{"formula": "adsorbed In cluster of size n = 3 on Ag(111)", "case": "most stable configuration found, no reaction with the surface", "xc": "RPBE", "remark": "the same calculation in r2SCAN+rVV10 missed its lab check", "binding energy per atom against isolated adatoms (positive if bound) [eV]": 0.14, "energy to detach one atom as an isolated adatom [eV]": 0.29, "binding energy per atom against free atoms (positive if bound) [eV]": 1.85}
{"formula": "surface-fluorinated monoclinic HfO2(-111) (F coverage: 18.3 atoms/nm²)", "case": "reaction Hf* + 4 F* + Hhfac(g) → Hf vacancy + HfF3(hfac)(g) + HF(g) at a top Hf atom (originally bonded to 6 F; already out on the surface, 6.3 Å from its lattice site), 1.31 nm² cell of a rebuilt version of the surface", "xc": "HSE06-D3(BJ)//r²SCAN+rVV10", "remark": "r2SCAN+rVV10 missed its lab check on which materials etch; the surface has many rebuilt forms, and lower ones may exist; the surface is metastable, as it has a lower form", "overall reaction energy per atom removed [eV]": 2.35}